Mo2O5Cl2 (#5) was studied in r2SCAN+D4, where its volumetric mass density equals 3.68 g cm⁻³. Within HSE06, CsCaP (R-3m) is found to have a theoretical min. direct gap of 2.02 eV. YbRhIn2 (#63) was studied in r2SCAN, where its volume equals 21.7 Å³/atom. Ca3In2O6 (#5) was studied in r2SCAN, where its magnetic moment equals 0.00 Bohr magnetons per atom.